amorphous InGaZnO4 of low density (4.75 g/cm³), O vacancy (charge +1; the missing O was bonded to 2 In, 1 Ga and 1 Zn; nearest metals Ga at 1.9 Å, Zn at 2.4 Å, In at 2.7 Å, In at 2.8 Å and Zn at 3.4 Å) by HSE06 on r2SCAN geometries (remark: not checked against measurements; a learned potential made the glass; this form is never the stable one in HSE06) => standard deviation of the whole ESR pattern from In, Ga and H hyperfine splittings 309.3 mT, standard deviation of the whole ESR pattern from In, Ga and H hyperfine splittings (without the nucleus that adds most) 7.0 mT, participation ratio of the spin (as a share of a cell of about 170 atoms) 0.037
amorphous In-Ga-Zn-O (In:Ga:Zn = 3:1:2), O vacancy (charge +1) by HSE06 on r2SCAN geometries (remark: not checked against measurements; a learned potential made the glass; such forms are almost never the stable ones; most sites may ionize in a larger cell; some sites aren't minima in HSE06) => standard deviation of the whole ESR pattern from In, Ga and H hyperfine splittings (mean over 17 sites) 246.6 mT, standard deviation of the whole ESR pattern from In, Ga and H hyperfine splittings (lowest of 17 sites) 23.8 mT, standard deviation of the whole ESR pattern from In, Ga and H hyperfine splittings (highest of 17 sites) 607.3 mT, scatter (1σ) of the standard deviation of the whole ESR pattern from In, Ga and H hyperfine splittings (over 17 sites) 176.9 mT
amorphous In-Ga-Zn-O (In:Ga:Zn = 1:3:6), O vacancy (charge +1; the missing O was bonded to 1 In, 2 Ga and 1 Zn; nearest metals Ga at 1.7 Å, Zn at 1.9 Å, In at 2.5 Å, Ga at 2.7 Å and Ga at 3.0 Å) by HSE06 on r2SCAN geometries (remark: not checked against measurements; a learned potential made the glass; it may ionize in a larger cell; this form is never the stable one in HSE06) => standard deviation of the whole ESR pattern from In, Ga and H hyperfine splittings 60.5 mT, standard deviation of the whole ESR pattern from In, Ga and H hyperfine splittings (without the nucleus that adds most) 23.5 mT, participation ratio of the spin (as a share of a cell of about 150 atoms) 0.105
amorphous In-Ga-Zn-O (In:Ga:Zn = 2:1:1), O vacancy (charge +1; the missing O was bonded to 3 In and 1 Ga; nearest metals In at 1.9 Å, Ga at 2.2 Å, In at 2.7 Å, In at 3.4 Å and In at 3.6 Å) by LAK on r2SCAN geometries (remark: not checked against measurements; a learned potential made the glass; this form is never the stable one in HSE06) => standard deviation of the whole ESR pattern from In, Ga and H hyperfine splittings 198.2 mT, standard deviation of the whole ESR pattern from In, Ga and H hyperfine splittings (without the nucleus that adds most) 26.4 mT, participation ratio of the spin (as a share of a cell of about 170 atoms) 0.055
amorphous In-Ga-Zn-O (In:Ga:Zn = 1:1:2), O vacancy holding one H (charge 0; as H on metal; the missing O was bonded to 1 Ga and 2 Zn; nearest metals Ga at 1.8 Å, Zn at 2.1 Å, Zn at 2.7 Å, Zn at 2.8 Å and Zn at 3.7 Å) by r²SCAN (remark: not checked against measurements; a learned potential made the glass; it may ionize in a larger cell; this form is never the stable one in HSE06) => standard deviation of the whole ESR pattern from In, Ga and H hyperfine splittings 24.1 mT, standard deviation of the whole ESR pattern from In, Ga and H hyperfine splittings (without the nucleus that adds most) 19.8 mT, participation ratio of the spin (as a share of a cell of about 160 atoms) 0.065
amorphous Ga-Zn oxide (Ga:Zn = 5:1), O vacancy (charge +1; the missing O was bonded to 3 Ga; nearest metals Ga at 1.8 Å, Ga at 1.9 Å, Ga at 2.5 Å, Zn at 3.1 Å and Ga at 3.4 Å) by HSE06 on r2SCAN geometries (remark: not checked against measurements; a learned potential made the glass; this form is never the stable one in HSE06) => standard deviation of the whole ESR pattern from In, Ga and H hyperfine splittings 81.3 mT, standard deviation of the whole ESR pattern from In, Ga and H hyperfine splittings (without the nucleus that adds most) 21.3 mT, participation ratio of the spin (as a share of a cell of about 170 atoms) 0.033
Ga2O3 in the amorphous phase, O vacancy (charge +1; the missing O was bonded to 3 Ga; nearest metals Ga at 1.9 Å, Ga at 2.2 Å, Ga at 2.6 Å, Ga at 2.7 Å and Ga at 2.9 Å) by HSE06 on r2SCAN geometries (remark: not checked against measurements; a learned potential made the glass; this form is never the stable one in HSE06) => standard deviation of the whole ESR pattern from In, Ga and H hyperfine splittings 120.0 mT, standard deviation of the whole ESR pattern from In, Ga and H hyperfine splittings (without the nucleus that adds most) 6.1 mT, participation ratio of the spin (as a share of a cell of about 180 atoms) 0.023
amorphous Ga-Zn oxide (Ga:Zn = 2:1), interstitial H (charge 0; as H on metal; nearest metals Zn at 1.7 Å, Zn at 2.8 Å, Ga at 3.2 Å, Ga at 3.3 Å and Ga at 3.4 Å) by HSE06 on r2SCAN geometries (remark: not checked against measurements; a learned potential made the glass; this form is never the stable one in HSE06) => standard deviation of the whole ESR pattern from In, Ga and H hyperfine splittings 18.6 mT, standard deviation of the whole ESR pattern from In, Ga and H hyperfine splittings (without the nucleus that adds most) 0.5 mT, participation ratio of the spin (as a share of a cell of about 170 atoms) 0.023
amorphous oxide of In and Ga in the atomic ratio 1:2, O vacancy holding one H (charge 0; as H on metal; the missing O was bonded to 2 In and 1 Ga; nearest metals Ga at 1.8 Å, In at 2.2 Å, In at 2.3 Å, Ga at 3.0 Å and Ga at 3.4 Å) by HSE06 on r2SCAN geometries (remark: not checked against measurements; a learned potential made the glass; this form is never the stable one in HSE06) => standard deviation of the whole ESR pattern from In, Ga and H hyperfine splittings 797.7 mT, standard deviation of the whole ESR pattern from In, Ga and H hyperfine splittings (without the nucleus that adds most) 13.0 mT, participation ratio of the spin (as a share of a cell of about 180 atoms) 0.017
amorphous oxide of In and Zn in the atomic ratio 1:5, interstitial H (charge 0; as H on metal; nearest metals Zn at 1.8 Å, In at 2.0 Å, Zn at 2.8 Å, Zn at 2.9 Å and Zn at 3.0 Å) by HSE06 on r2SCAN geometries (remark: not checked against measurements; a learned potential made the glass; the structure isn't a minimum in HSE06; this form is never the stable one in HSE06) => standard deviation of the whole ESR pattern from In, Ga and H hyperfine splittings 27.9 mT, standard deviation of the whole ESR pattern from In, Ga and H hyperfine splittings (without the nucleus that adds most) 17.2 mT, participation ratio of the spin (as a share of a cell of about 150 atoms) 0.039
amorphous In-Ga-Zn-O (In:Ga:Zn = 1:2:1), O vacancy holding one H (charge 0; as H on metal; the missing O was bonded to 1 In, 1 Ga and 1 Zn; nearest metals In at 2.0 Å, Zn at 2.1 Å, Ga at 2.5 Å, Ga at 3.2 Å and Zn at 3.5 Å) by LAK on r2SCAN geometries (remark: not checked against measurements; a learned potential made the glass; this form is never the stable one in HSE06) => standard deviation of the whole ESR pattern from In, Ga and H hyperfine splittings 135.1 mT, standard deviation of the whole ESR pattern from In, Ga and H hyperfine splittings (without the nucleus that adds most) 55.6 mT, participation ratio of the spin (as a share of a cell of about 170 atoms) 0.044
amorphous oxide of Ga and Zn in the atomic ratio 1:1, O vacancy holding one H (charge 0; as H on metal; the missing O was bonded to 2 Ga and 2 Zn; nearest metals Ga at 1.6 Å, Ga at 1.7 Å, Zn at 2.1 Å, Zn at 2.4 Å and Zn at 2.9 Å) by LAK on r2SCAN geometries (remark: not checked against measurements; a learned potential made the glass; this form is never the stable one in HSE06) => standard deviation of the whole ESR pattern from In, Ga and H hyperfine splittings 32.0 mT, standard deviation of the whole ESR pattern from In, Ga and H hyperfine splittings (without the nucleus that adds most) 4.7 mT, participation ratio of the spin (as a share of a cell of about 160 atoms) 0.066
amorphous In-Ga-Zn-O (In:Ga:Zn = 4:1:1), O vacancy holding one H (charge 0; as H on metal; the missing O was bonded to 3 In and 1 Zn; nearest metals Zn at 1.6 Å, In at 2.1 Å, In at 2.2 Å, In at 3.6 Å and In at 3.6 Å) by LAK on r2SCAN geometries (remark: not checked against measurements; a learned potential made the glass; this form is never the stable one in HSE06) => standard deviation of the whole ESR pattern from In, Ga and H hyperfine splittings 502.7 mT, standard deviation of the whole ESR pattern from In, Ga and H hyperfine splittings (without the nucleus that adds most) 41.9 mT, participation ratio of the spin (as a share of a cell of about 170 atoms) 0.036
amorphous oxide of Ga and Zn in the atomic ratio 1:5, O vacancy (charge +1; the missing O was bonded to 4 Zn; nearest metals Zn at 2.0 Å, Zn at 2.0 Å, Zn at 2.1 Å, Zn at 2.2 Å and Zn at 2.8 Å) by LAK on r2SCAN geometries (remark: not checked against measurements; a learned potential made the glass; it may ionize in a larger cell; this form is never the stable one in HSE06) => standard deviation of the whole ESR pattern from In, Ga and H hyperfine splittings 2.4 mT, standard deviation of the whole ESR pattern from In, Ga and H hyperfine splittings (without the nucleus that adds most) 1.0 mT, participation ratio of the spin (as a share of a cell of about 150 atoms) 0.147